Calculated properties

With HSE06@PBE, we obtain for the (11-20) surface of BeZn2S3 in P3m1 (5.5 Å film) an electron affinity of 3.4 eV.

In experiments on W (Im-3m), the mean surface energy is 2.8 J/m² (crystal-vapor). Calculations on the (110) face of wolfram (W) in Im-3m (13.4 Å film) with PET-MAD-S 1.6 (machine-learned potential) yield a surface energy of 3.5 J/m².